First-principles data

compound  space group  functional  theoretical largest spacing between adjacent energy levels near the Fermi level [eV]  theoretical energy of the lowest unoccupied state relative to the highest occupied state [eV]
ordered CuIn₀.₅Al₀.₅S₁.₅Se₀.₅  P1, No. 1  TM  0.800  0.800